TiTaW4 (space group Cmmm)
functional: LAK
computed E_gap: 0.00 eV